{"compound": "HfFeRhIn", "space_group": "P42/mmc", "method": "SOGGA", "remark": "doubtful: it includes the strain energy of another functional's geometry", "total energy with respect to the F-43m-ordered phase [meV atom⁻¹]": -0.992}
{"compound": "CsRbSnI6", "space_group": "P4/nmm, #129", "method": "AM05", "remark": "doubtful: it includes the strain energy of another functional's geometry", "total energy with respect to the F-43m-ordered phase [meV atom⁻¹]": -0.500}
{"compound": "MgIrAgIn", "space_group": "P-43m, #215", "method": "AM05", "remark": "doubtful: it includes the strain energy of another functional's geometry", "total energy with respect to the F-43m-ordered phase [meV atom⁻¹]": -6.961}
{"compound": "HfPtCuIn", "space_group": "P4_222, #93", "method": "DFT-LDA", "remark": "doubtful: it includes the strain energy of another functional's geometry", "total energy with respect to the F-43m-ordered phase [meV atom⁻¹]": 137.5}
{"compound": "VMnFeMg", "space_group": "P-43m, #215", "method": "DFT-LDA", "remark": "doubtful: it includes the strain energy of another functional's geometry", "total energy with respect to the F-43m-ordered phase [meV atom⁻¹]": -111.8}
{"compound": "HfCoPdIn", "space_group": "P4/nmm, #129", "method": "BEEF-vdW", "remark": "doubtful: it includes the strain energy of another functional's geometry", "total energy with respect to the F-43m-ordered phase [meV atom⁻¹]": -60.98}
{"compound": "YScZnIn", "space_group": "P-43m, #215", "method": "r2SCAN+SOC", "remark": "doubtful: it includes the strain energy of another functional's geometry", "total energy with respect to the F-43m-ordered phase [meV atom⁻¹]": -8.390}
{"compound": "NbIrCuAl", "space_group": "P-43m, #215", "method": "rSCAN", "remark": "doubtful: it includes the strain energy of another functional's geometry", "total energy with respect to the F-43m-ordered phase [meV atom⁻¹]": 108.1}
{"compound": "MgLaYAl", "space_group": "P4/nmm, #129", "method": "optB88-vdW", "remark": "doubtful: it includes the strain energy of another functional's geometry", "total energy with respect to the F-43m-ordered phase [meV atom⁻¹]": 15.10}
{"compound": "Co6BSnPb", "space_group": "P4/nmm, #129", "method": "r2SCAN meta-GGA", "remark": "doubtful: it includes the strain energy of another functional's geometry", "total energy with respect to the F-43m-ordered phase [meV atom⁻¹]": -2.094}
{"compound": "MgZrRuRh", "space_group": "P-43m", "method": "HSE06 hybrid DFT", "remark": "doubtful: it includes the strain energy of another functional's geometry", "total energy with respect to the F-43m-ordered phase [meV atom⁻¹]": 6.104}
{"compound": "CaLaAuGa", "space_group": "P4_2/mmc, #131", "method": "GGA-PBEsol", "remark": "doubtful", "total energy with respect to the F-43m-ordered phase [meV atom⁻¹]": 23.69}
{"compound": "MnTaMoIr", "space_group": "P4/nmm", "method": "rVV10", "total energy with respect to the F-43m-ordered phase [meV atom⁻¹]": 10.30}
{"compound": "LiNbIrAl", "space_group": "P4/nmm", "method": "SCAN", "remark": "doubtful: it includes the strain energy of another functional's geometry", "total energy with respect to the F-43m-ordered phase [meV atom⁻¹]": 490.0}
{"compound": "ordered Sn0.5Si0.5O2", "space_group": "Pmma, #51", "method": "rigid-ion Morse (force field)", "total energy with respect to the F-43m-ordered phase [meV atom⁻¹]": 37.11}
{"compound": "AuSnSb", "space_group": "P4_222, #93", "method": "GGA-PBEsol", "remark": "doubtful", "total energy with respect to the F-43m-ordered phase [meV atom⁻¹]": 16.33}
{"compound": "MgScRhPt", "space_group": "P-42m", "method": "LAK", "remark": "doubtful: it includes the strain energy of another functional's geometry", "total energy with respect to the F-43m-ordered phase [meV atom⁻¹]": -2.958}
{"compound": "LiMgPdSn", "space_group": "P-42m, #111", "method": "rev-vdW-DF2", "remark": "doubtful: it includes the strain energy of another functional's geometry", "total energy with respect to the F-43m-ordered phase [meV atom⁻¹]": 37.19}
{"compound": "LiScPdGe", "space_group": "P-43m, #215", "method": "mBEEF", "remark": "doubtful: it includes the strain energy of another functional's geometry", "total energy with respect to the F-43m-ordered phase [meV atom⁻¹]": 252.6}
{"compound": "NaLuRhSb", "space_group": "P-43m", "method": "SCAN", "remark": "doubtful: it includes the strain energy of another functional's geometry", "total energy with respect to the F-43m-ordered phase [meV atom⁻¹]": 170.1}
{"compound": "ZrRuCoGa", "space_group": "P-42m, #111", "method": "r2SCAN meta-GGA", "remark": "doubtful: it includes the strain energy of another functional's geometry", "total energy with respect to the F-43m-ordered phase [meV atom⁻¹]": -8.054}